| Compound | System | Functional | Remark | Enthalpy of mixing from the two-dimensional end members GaTe and GaSe of the same structure type [meV atom⁻¹] |
|---|---|---|---|---|
| Ga2TeSe | two-dimensional crystal | HSE06+D3(BJ) | doubtful: it includes the strain energy of another functional's geometry | 13.58 |